Compound, Symmetry, Case, Theory, Cell length c [Å], avg. dopant–NN distance (15 neighbors) [Å], per-atom volume change ΔV/V_0 [%]
ScTiNi, P-62m, "Nb substituting for Sc, 1 in 9", r2SCAN, 4.322, 3.047, -1.048